Calculated properties

When a (111) film of intermetallic YbSn3 (about 11 Å thick, with In for the outermost Sn) is calculated with MVS (remark: 4f levels left out), the calculated E_g is 0.00 eV.